Calculated properties

amorphous Ga-Zn mixed oxide with a molar Ga-to-Zn ratio of 5:1, O atom (neighbours Ga at 1.82 Å (which has 4 O), Ga at 1.94 Å (5 O), Zn at 2.26 Å (6 O)), pristine structure from quench run 5, 1 eV line broadening, absolute energy scale set by the measured peak of ZnO
functional: r2SCAN with half a core hole
remark: such values missed their lab check; a learned potential made the glass
E_onset (O K-edge, σ = 0.25 Mb): 531.65 eV
O K-edge XAS centroid (528–548 eV): 539.14 eV
O K-edge XANES peak energy (peak 1 of 2): 533.2 eV
O K-edge XAS peak position (peak 2 of 2): 541.2 eV

amorphous Ga-Zn mixed oxide with a molar Ga-to-Zn ratio of 1:2, O atom (neighbours Ga at 1.83 Å (which has 4 O), Ga at 1.84 Å (4 O), Zn at 2.13 Å (4 O); 3.5 Å from the defect) at an O vacancy (charge +2; the missing O was bonded to 1 Ga and 2 Zn; nearest metals Ga at 1.9 Å, Zn at 2.6 Å, Zn at 3.0 Å, Ga at 3.0 Å and Zn at 3.6 Å), broadened by 1 eV, energy scale aligned to the experimental peak of ZnO
functional: r2SCAN with half a core hole
remark: such values missed their lab check; a learned potential made the glass
E_onset (O K-edge, σ = 0.25 Mb): 532.16 eV
O K-edge XAS centroid (528–548 eV): 538.94 eV
O K-edge XANES peak energy (peak 1 of 2): 536.4 eV
O K-edge XAS peak position (peak 2 of 2): 541.2 eV

amorphous In-Ga-Zn oxide (In:Ga:Zn = 2:3:1), O atom (neighbours Ga at 1.87 Å (which has 4 O), In at 2.15 Å (5 O), In at 2.18 Å (6 O); 2.6 Å from the defect) at an O vacancy (charge +2; the missing O was bonded to 1 In and 2 Ga; nearest metals Ga at 2.2 Å, In at 2.3 Å, Ga at 2.4 Å, Ga at 3.4 Å and Zn at 3.5 Å), 1 eV broadening, energy scale calibrated to ZnO's measured peak
functional: r2SCAN with half a core hole
remark: such values missed their lab check; a learned potential made the glass
E_onset (O K-edge, σ = 0.25 Mb): 531.53 eV
O K-edge XAS centroid (528–548 eV): 538.51 eV
O K-edge XANES peak energy (peak 1 of 4): 532.9 eV
O K-edge XAS peak position (peak 2 of 4): 538.1 eV
O K-edge XANES peak position (peak 3 of 4): 539.8 eV
O K-edge NEXAFS peak position (4th of 4): 543.7 eV

amorphous In-Zn mixed oxide with a molar In-to-Zn ratio of 2:1, O atom (neighbours In at 2.07 Å (which has 6 O), In at 2.14 Å (5 O), In at 2.23 Å (6 O), In at 2.33 Å (6 O)), pristine structure from quench run 6, 1 eV line broadening, absolute energy scale set by the measured peak of ZnO
functional: LAK with a full core hole on r2SCAN geometries
remark: such values missed their lab check; a learned potential made the glass
E_onset (O K-edge, σ = 0.25 Mb): 531.60 eV
O K-edge XAS centroid (528–548 eV): 538.39 eV
O K-edge XANES peak energy (peak 1 of 3): 533.4 eV
O K-edge XAS peak position (peak 2 of 3): 538.9 eV
O K-edge XANES peak position (peak 3 of 3): 546.3 eV

amorphous In-Ga mixed oxide with a molar In-to-Ga ratio of 1:2, O atom (neighbours Ga at 1.81 Å (which has 4 O), Ga at 1.90 Å (5 O), In at 2.08 Å (5 O)), pristine structure from quench run 8, 1 eV line broadening, absolute energy scale set by the measured peak of ZnO
functional: LAK with a full core hole on r2SCAN geometries
remark: such values missed their lab check; a learned potential made the glass
E_onset (O K-edge, σ = 0.25 Mb): 532.35 eV
O K-edge XAS centroid (528–548 eV): 538.92 eV
O K-edge XANES peak energy (peak 1 of 3): 534.7 eV
O K-edge XAS peak position (peak 2 of 3): 536.7 eV
O K-edge XANES peak position (peak 3 of 3): 541.3 eV

amorphous oxide with a metal composition of In:Ga:Zn = 3:2:1, O atom (neighbours Zn at 1.95 Å (which has 5 O), In at 2.15 Å (5 O), In at 2.17 Å (5 O), In at 2.22 Å (6 O)), pristine structure from quench run 8, 1 eV line broadening, absolute energy scale set by the measured peak of ZnO
functional: r2SCAN with a full core hole
remark: such values missed their lab check; a learned potential made the glass
E_onset (O K-edge, σ = 0.25 Mb): 532.07 eV
O K-edge XAS centroid (528–548 eV): 538.28 eV
O K-edge XANES peak energy (peak 1 of 2): 534.0 eV
O K-edge XAS peak position (peak 2 of 2): 536.9 eV

a-Ga2O3, O atom (neighbours Ga at 1.84 Å (which has 4 O), Ga at 1.87 Å (4 O), Ga at 1.94 Å (4 O)), pristine structure from quench run 7, 1 eV line broadening, absolute energy scale set by the measured peak of ZnO
functional: LAK with a full core hole on r2SCAN geometries
remark: such values missed their lab check; a learned potential made the glass
E_onset (O K-edge, σ = 0.25 Mb): 533.20 eV
O K-edge XAS centroid (528–548 eV): 538.86 eV
O K-edge XANES peak energy (peak 1 of 2): 534.7 eV
O K-edge XAS peak position (peak 2 of 2): 544.4 eV

amorphous In-Zn mixed oxide with a molar In-to-Zn ratio of 1:5, O atom (neighbours Zn at 1.91 Å (which has 4 O), Zn at 1.92 Å (4 O), Zn at 2.10 Å (5 O), In at 2.18 Å (6 O)), pristine structure from quench run 4, 1 eV line broadening, absolute energy scale set by the measured peak of ZnO
functional: r2SCAN with half a core hole
remark: such values missed their lab check; a learned potential made the glass
E_onset (O K-edge, σ = 0.25 Mb): 531.91 eV
O K-edge XAS centroid (528–548 eV): 538.74 eV
O K-edge XANES peak energy (peak 1 of 3): 535.7 eV
O K-edge XAS peak position (peak 2 of 3): 539.6 eV
O K-edge XANES peak position (peak 3 of 3): 542.1 eV

amorphous oxide with a metal composition of In:Ga:Zn = 1:1:2, O atom (neighbours Zn at 1.96 Å (which has 4 O), Zn at 2.04 Å (4 O), In at 2.15 Å (6 O), In at 2.15 Å (5 O)), pristine structure from quench run 6, 1 eV line broadening, absolute energy scale set by the measured peak of ZnO
functional: LAK with a full core hole on r2SCAN geometries
remark: such values missed their lab check; a learned potential made the glass
E_onset (O K-edge, σ = 0.25 Mb): 531.51 eV
O K-edge XAS centroid (528–548 eV): 538.64 eV
O K-edge XANES peak energy (peak 1 of 3): 532.8 eV
O K-edge XAS peak position (peak 2 of 3): 538.1 eV
O K-edge XANES peak position (peak 3 of 3): 545.4 eV

amorphous In-Ga-Zn oxide (In:Ga:Zn = 2:1:3), O atom (neighbours Zn at 1.91 Å (which has 4 O), Ga at 1.91 Å (4 O), Zn at 1.96 Å (4 O), In at 2.26 Å (6 O); 2.78 Å from the defect) at an O vacancy (charge 0; the missing O was bonded to 2 In and 1 Zn; nearest metals In at 2.0 Å, Zn at 2.3 Å, In at 2.6 Å, Zn at 2.6 Å and In at 3.0 Å), 1 eV broadening, energy scale calibrated to ZnO's measured peak
functional: r2SCAN with half a core hole
remark: such values missed their lab check; a learned potential made the glass; it may ionize in a larger cell
E_onset (O K-edge, σ = 0.25 Mb): 532.02 eV
O K-edge XAS centroid (528–548 eV): 539.07 eV
O K-edge XANES peak energy (peak 1 of 4): 535.0 eV
O K-edge XAS peak position (peak 2 of 4): 537.3 eV
O K-edge XANES peak position (peak 3 of 4): 539.1 eV
O K-edge NEXAFS peak position (4th of 4): 545.2 eV